formula & space group & case & method & magnetic moment per atom [μB per atom] \\
\hline
rhombohedral RbRhF₆ & R3̄m & - & r2SCAN meta-GGA & 0.25 \\
MoN2F4 & P-1 & -1.6% uniaxial strain along [100] & rVV10 & 0.29 \\
monoclinic CrCuTe₄ & P2/m & - & PBEsol+SOC & 0.45 \\
orthorhombic CaZnVO₄ & Imma & - & AM05 & 0.14 \\
cubic ScTiRuFe & F4̄3m & - & DFT-LDA & 0.00 \\
InGeCrF6 & P3 & on the lattice of InSnCrF6 & TM & 0.33 \\
tetragonal W₅Fe & P4/mmm & - & r2SCAN meta-GGA & 0.40 \\
Ti3RhAl3Sn2 & P-62m & on the lattice of Sc3RhAl3Sn2 & PBEsol+SOC & 0.16 \\